DFT results

| Compound | Theory | Remark | Result |
|---|---|---|---|
| single Al atom adsorbed on W(100) | r2SCAN+rVV10 | this method missed its lab check on barriers; the slab's magnetism may be an artefact | lowest-barrier direction's hop activation energy 1.421 eV; Ea for hopping along the second-fastest diffusion direction 1.751 eV; activation energy for adatom exchange with a surface atom 2.075 eV |
| Hf_1 on clean ZrN(100) | rev-vdW-DF2 | the same calculation in r2SCAN+rVV10 missed its lab check on barriers; the program warned about an electronic state | lowest-barrier direction's hop activation energy 0.796 eV |
| single Ni adatom on 3% biaxially tensile-strained Ta(110) | r2SCAN+rVV10 | not checked against measurements; the program warned about an electronic state | lowest-barrier direction's hop activation energy 0.532 eV |
| Ni/Ti(0001) (single adatom, 3% biaxial compression) | r2SCAN+rVV10 | not checked against measurements; probably depends on the cell's size; the clean slab's structure differs between functionals | lowest-barrier direction's hop activation energy 0.112 eV |